Computed values

polar o-ZrO₂ with 18.8% of the cations replaced by Dy and 4.69% of the O sites left vacant as compensation, stress-free, one Zr₂₆Dy₆O₆₁ SQS, monodomain, 1 = long axis, 3 = polarization direction with fluorite as the nonpolar reference by r2SCAN meta-GGA (remark: not checked against measurements; the polar phase is strongly distorted; a more distorted form of the stress-free polar phase is lower) -> stiffness coefficient C11 299 GPa, stiffness coefficient C22 369 GPa, stiffness coefficient C33 370 GPa, stiffness coefficient C23 127 GPa, stiffness coefficient C13 96 GPa, stiffness coefficient C12 121 GPa
orthorhombic Pca2₁ ZrO₂, (111) thin film under +3% epitaxial strain, equal biaxial, single-domain, Cartesian 1 along the longest lattice vector, 3 along +P with fluorite as the zero of polarization by r2SCAN meta-GGA (remark: not checked against measurements) -> stiffness coefficient C11 187 GPa, stiffness coefficient C22 344 GPa, stiffness coefficient C33 355 GPa, stiffness coefficient C23 94 GPa, stiffness coefficient C13 33 GPa, stiffness coefficient C12 47 GPa
polar o-HfO₂ with 18.8% of the cations replaced by La and 4.69% of the O sites left vacant as compensation, stress-free, one Hf₂₆La₆O₆₁ SQS, monodomain, 1 = long axis, 3 = polarization direction with fluorite as the nonpolar reference by HSE06 hybrid DFT (remark: not checked against measurements; the polar phase is strongly distorted) -> stiffness coefficient C11 307 GPa, stiffness coefficient C22 342 GPa, stiffness coefficient C33 341 GPa, stiffness coefficient C23 122 GPa, stiffness coefficient C13 100 GPa, stiffness coefficient C12 110 GPa
w-GaN:Gd with Gd at 33.3% of cation sites, (0001) growth plane, -2% biaxial strain, one quasi-random Ga₃₂Gd₁₆N₄₈ simulation cell, free of domain walls by r²SCAN+rVV10 (remark: not checked against measurements) -> stiffness coefficient C11 225 GPa, stiffness coefficient C12 125 GPa, stiffness coefficient C13 124 GPa, stiffness coefficient C33 253 GPa, stiffness coefficient C44 43 GPa
wurtzite GaN with La on 8.33% of the cation sites, (0001) film at +1% biaxial strain, one quasi-random Ga44La4N48 cell, single domain by r²SCAN+rVV10 (remark: not checked against measurements) -> stiffness coefficient C11 291 GPa, stiffness coefficient C12 119 GPa, stiffness coefficient C13 99 GPa, stiffness coefficient C33 324 GPa, stiffness coefficient C44 82 GPa
polar o-Hf₀.₅Zr₀.₅O₂ with 6.25% of the cations replaced by Ga and 1.56% of the O sites left vacant as compensation, film orientation (001), biaxial strain +1%, alloy model: one Hf₁₅Zr₁₅Ga₂O₆₃ SQS, domain state: single, tensor axes: 1 = long axis, 3 = P direction from the fluorite reference by DFT (PBEsol) (remark: not checked against measurements) -> stiffness coefficient C11 285 GPa, stiffness coefficient C22 360 GPa, stiffness coefficient C33 363 GPa, stiffness coefficient C23 121 GPa, stiffness coefficient C13 92 GPa, stiffness coefficient C12 102 GPa
w-GaN:Sc with Sc at 8.33% of cation sites, (0001) growth plane, +2% biaxial strain, one quasi-random Ga₄₄Sc₄N₄₈ simulation cell, free of domain walls by r²SCAN+rVV10 (remark: not checked against measurements) -> stiffness coefficient C11 309 GPa, stiffness coefficient C12 112 GPa, stiffness coefficient C13 99 GPa, stiffness coefficient C33 312 GPa, stiffness coefficient C44 95 GPa
Ce-substituted Pca2₁ Hf₀.₅Zr₀.₅O₂, 9.38% of cation sites, stress-free, one Zr₁₅Hf₁₄Ce₃O₆₄ SQS, monodomain, 1 = long axis, 3 = polarization direction with fluorite as the nonpolar reference by DFT-LDA (remark: not checked against measurements) -> stiffness coefficient C11 393 GPa, stiffness coefficient C22 397 GPa, stiffness coefficient C33 383 GPa, stiffness coefficient C23 143 GPa, stiffness coefficient C13 137 GPa, stiffness coefficient C12 166 GPa
wurtzite AlN with Sc on 12.5% of the cation sites, stress-free, one quasi-random Al42Sc6N48 cell, single domain by HSE06 hybrid DFT -> stiffness coefficient C11 365 GPa, stiffness coefficient C12 145 GPa, stiffness coefficient C13 123 GPa, stiffness coefficient C33 306 GPa, stiffness coefficient C44 114 GPa
w-AlN:Dy with Dy at 33.3% of cation sites, fully relaxed, single Al₃₂Dy₁₆N₄₈ SQS, single domain by HSE06 hybrid DFT (remark: not checked against measurements) -> stiffness coefficient C11 256 GPa, stiffness coefficient C12 129 GPa, stiffness coefficient C13 120 GPa, stiffness coefficient C33 231 GPa, stiffness coefficient C44 76 GPa
polar o-Hf₀.₅Zr₀.₅O₂ with 6.25% of the cations replaced by Lu and 1.56% of the O sites left vacant as compensation, film orientation (111), biaxial strain 0%, alloy model: one Hf₁₅Zr₁₅Lu₂O₆₃ SQS, domain state: single, tensor axes: 1 = long axis, 3 = P direction from the fluorite reference by r²SCAN+rVV10 (remark: not checked against measurements) -> stiffness coefficient C11 379 GPa, stiffness coefficient C22 391 GPa, stiffness coefficient C33 387 GPa, stiffness coefficient C23 130 GPa, stiffness coefficient C13 117 GPa, stiffness coefficient C12 152 GPa
w-AlN:In with In at 16.7% of cation sites, (0001) growth plane, +1% biaxial strain, one quasi-random Al₄₀In₈N₄₈ simulation cell, free of domain walls by DFT (PBEsol) (remark: not checked against measurements) -> stiffness coefficient C11 325 GPa, stiffness coefficient C12 117 GPa, stiffness coefficient C13 102 GPa, stiffness coefficient C33 313 GPa, stiffness coefficient C44 98 GPa
polar o-Hf₀.₅Zr₀.₅O₂ with 6.25% of the cations replaced by Fe and 1.56% of the O sites left vacant as compensation, stress-free, one Hf₁₅Zr₁₅Fe₂O₆₃ SQS, monodomain, 1 = long axis, 3 = polarization direction with fluorite as the nonpolar reference by r2SCAN meta-GGA (remark: not checked against measurements) -> stiffness coefficient C11 310 GPa, stiffness coefficient C22 375 GPa, stiffness coefficient C33 379 GPa, stiffness coefficient C23 119 GPa, stiffness coefficient C13 85 GPa, stiffness coefficient C12 113 GPa
AlN (wurtzite), Mg content 4.17% and Ti content 4.17% of cation sites, fully relaxed, single Al₄₄Mg₂Ti₂N₄₈ SQS, single domain by DFT-LDA (remark: not checked against measurements) -> stiffness coefficient C11 377 GPa, stiffness coefficient C12 145 GPa, stiffness coefficient C13 118 GPa, stiffness coefficient C33 336 GPa, stiffness coefficient C44 111 GPa
w-ZnO:Mg with Mg at 33.3% of cation sites, (0001) growth plane, -3% biaxial strain, one quasi-random Zn₃₂Mg₁₆O₄₈ simulation cell, free of domain walls by DFT-LDA (remark: not checked against measurements) -> stiffness coefficient C11 222 GPa, stiffness coefficient C12 141 GPa, stiffness coefficient C13 125 GPa, stiffness coefficient C33 278 GPa, stiffness coefficient C44 33 GPa
wurtzite Ga₀.₇₅Sc₀.₂₅N doped with O (12.5% of anion sites), charge-compensated by cation vacancies (4.17% of cation sites), fully relaxed, single Ga₃₄Sc₁₂N₄₂O₆ SQS, single domain by HSE06 hybrid DFT (remark: not checked against measurements) -> stiffness coefficient C11 279 GPa, stiffness coefficient C12 130 GPa, stiffness coefficient C13 104 GPa, stiffness coefficient C33 245 GPa, stiffness coefficient C44 79 GPa
polar orthorhombic (Pca21) HfO2 with Lu on 12.5% of the cation sites and Ta on 12.5% of the cation sites, stress-free, one quasi-random Hf24Lu4Ta4O64 cell, single domain, axis 1 the long one and 3 along the polarization as counted from fluorite by DFT (PBEsol) (remark: not checked against measurements) -> stiffness coefficient C11 368 GPa, stiffness coefficient C22 384 GPa, stiffness coefficient C33 372 GPa, stiffness coefficient C23 128 GPa, stiffness coefficient C13 112 GPa, stiffness coefficient C12 145 GPa
AlN (wurtzite), Zn content 16.7% and Zr content 16.7% of cation sites, (0001) growth plane, 0% biaxial strain, one quasi-random Al₃₂Zn₈Zr₈N₄₈ simulation cell, free of domain walls by DFT-LDA (remark: not checked against measurements) -> stiffness coefficient C11 311 GPa, stiffness coefficient C12 149 GPa, stiffness coefficient C13 131 GPa, stiffness coefficient C33 253 GPa, stiffness coefficient C44 89 GPa
w-AlN:Lu with Lu at 16.7% of cation sites, fully relaxed, single Al₄₀Lu₈N₄₈ SQS, single domain by r2SCAN meta-GGA (remark: not checked against measurements) -> stiffness coefficient C11 334 GPa, stiffness coefficient C12 139 GPa, stiffness coefficient C13 120 GPa, stiffness coefficient C33 291 GPa, stiffness coefficient C44 104 GPa
w-GaN:Sc with Sc at 50% of cation sites, (0001) growth plane, -1% biaxial strain, one quasi-random Ga₂₄Sc₂₄N₄₈ simulation cell, free of domain walls by r²SCAN+rVV10 (remark: not checked against measurements) -> stiffness coefficient C11 270 GPa, stiffness coefficient C12 153 GPa, stiffness coefficient C13 133 GPa, stiffness coefficient C33 175 GPa, stiffness coefficient C44 76 GPa
Al₀.₇₅Sc₀.₂₅N (wurtzite), Zn content 2.08% and Zr content 2.08% of cation sites, fully relaxed, single Al₃₄Sc₁₂ZrZnN₄₈ SQS, single domain by HSE06 hybrid DFT (remark: not checked against measurements) -> stiffness coefficient C11 325 GPa, stiffness coefficient C12 147 GPa, stiffness coefficient C13 130 GPa, stiffness coefficient C33 243 GPa, stiffness coefficient C44 104 GPa
polar orthorhombic (Pca21) ZrO2 with Lu on 6.25% of the cation sites and compensating vacancies on 1.56% of the O sites, stress-free, one quasi-random Zr30Lu2O63 cell, single domain, axis 1 the long one and 3 along the polarization as counted from fluorite by r2SCAN meta-GGA (remark: not checked against measurements) -> stiffness coefficient C11 342 GPa, stiffness coefficient C22 377 GPa, stiffness coefficient C33 377 GPa, stiffness coefficient C23 126 GPa, stiffness coefficient C13 105 GPa, stiffness coefficient C12 136 GPa
w-GaN:In with In at 8.33% of cation sites, fully relaxed, single Ga₄₄In₄N₄₈ SQS, single domain by HSE06 hybrid DFT (remark: not checked against measurements) -> stiffness coefficient C11 351 GPa, stiffness coefficient C12 131 GPa, stiffness coefficient C13 98 GPa, stiffness coefficient C33 381 GPa, stiffness coefficient C44 95 GPa
polar o-Hf₀.₅Zr₀.₅O₂ with 6.25% of the cations replaced by B and 1.56% of the O sites left vacant as compensation, stress-free, one Hf₁₅Zr₁₅B₂O₆₃ SQS, monodomain, 1 = long axis, 3 = polarization direction with fluorite as the nonpolar reference by r²SCAN+rVV10 (remark: not checked against measurements) -> stiffness coefficient C11 341 GPa, stiffness coefficient C22 365 GPa, stiffness coefficient C33 377 GPa, stiffness coefficient C23 123 GPa, stiffness coefficient C13 112 GPa, stiffness coefficient C12 127 GPa
polar orthorhombic (Pca21) HfO2 with Cr on 12.5% of the cation sites and compensating vacancies on 3.12% of the O sites, stress-free, one quasi-random Hf28Cr4O62 cell, single domain, axis 1 the long one and 3 along the polarization as counted from fluorite by DFT (PBEsol) (remark: not checked against measurements) -> stiffness coefficient C11 352 GPa, stiffness coefficient C22 366 GPa, stiffness coefficient C33 374 GPa, stiffness coefficient C23 133 GPa, stiffness coefficient C13 116 GPa, stiffness coefficient C12 145 GPa
GaN (wurtzite), Be content 16.7% and Sn content 16.7% of cation sites, fully relaxed, single Ga₃₂Be₈Sn₈N₄₈ SQS, single domain by DFT-LDA (remark: not checked against measurements) -> stiffness coefficient C11 337 GPa, stiffness coefficient C12 126 GPa, stiffness coefficient C13 98 GPa, stiffness coefficient C33 365 GPa, stiffness coefficient C44 90 GPa
GaN (wurtzite), Be content 4.17% and Ti content 4.17% of cation sites, fully relaxed, single Ga₄₄Be₂Ti₂N₄₈ SQS, single domain by HSE06 hybrid DFT (remark: not checked against measurements) -> stiffness coefficient C11 359 GPa, stiffness coefficient C12 133 GPa, stiffness coefficient C13 101 GPa, stiffness coefficient C33 387 GPa, stiffness coefficient C44 98 GPa
polar orthorhombic (Pca21) HfO2 with Mg on 3.12% of the cation sites and compensating vacancies on 1.56% of the O sites, stress-free, one quasi-random Hf31MgO63 cell, single domain, axis 1 the long one and 3 along the polarization as counted from fluorite by HSE06 hybrid DFT (remark: not checked against measurements) -> stiffness coefficient C11 361 GPa, stiffness coefficient C22 407 GPa, stiffness coefficient C33 408 GPa, stiffness coefficient C23 129 GPa, stiffness coefficient C13 102 GPa, stiffness coefficient C12 135 GPa
Ge-substituted Pca2₁ ZrO₂, 6.25% of cation sites, film orientation (001), biaxial strain -3%, alloy model: one Zr₃₀Ge₂O₆₄ SQS, domain state: single, tensor axes: 1 = long axis, 3 = P direction from the fluorite reference by DFT-LDA (remark: not checked against measurements) -> stiffness coefficient C11 455 GPa, stiffness coefficient C22 386 GPa, stiffness coefficient C33 429 GPa, stiffness coefficient C23 161 GPa, stiffness coefficient C13 151 GPa, stiffness coefficient C12 218 GPa
Ce-substituted Pca2₁ ZrO₂, 6.25% of cation sites, film orientation (111), biaxial strain 0%, alloy model: one Zr₃₀Ce₂O₆₄ SQS, domain state: single, tensor axes: 1 = long axis, 3 = P direction from the fluorite reference by r²SCAN+rVV10 (remark: not checked against measurements) -> stiffness coefficient C11 362 GPa, stiffness coefficient C22 382 GPa, stiffness coefficient C33 369 GPa, stiffness coefficient C23 128 GPa, stiffness coefficient C13 111 GPa, stiffness coefficient C12 145 GPa
wurtzite Al0.67Sc0.33N with Mg on 4.17% of the cation sites and Ti on 4.17% of the cation sites, stress-free, one quasi-random Al28Sc16Ti2Mg2N48 cell, single domain by r²SCAN+rVV10 (remark: not checked against measurements) -> stiffness coefficient C11 301 GPa, stiffness coefficient C12 151 GPa, stiffness coefficient C13 135 GPa, stiffness coefficient C33 187 GPa, stiffness coefficient C44 101 GPa
C-substituted Pca2₁ Hf₀.₅Zr₀.₅O₂, 6.25% of cation sites, stress-free, one Hf₁₅Zr₁₅C₂O₆₄ SQS, monodomain, 1 = long axis, 3 = polarization direction with fluorite as the nonpolar reference by HSE06 hybrid DFT (remark: not checked against measurements) -> stiffness coefficient C11 323 GPa, stiffness coefficient C22 367 GPa, stiffness coefficient C33 378 GPa, stiffness coefficient C23 123 GPa, stiffness coefficient C13 99 GPa, stiffness coefficient C12 118 GPa